Calculated properties

[ωB97X-D3(BJ)] gaseous SiEtCl3⁺, doublet, cation of: trichloro(ethyl)silane: zero-point energy = 1.886 eV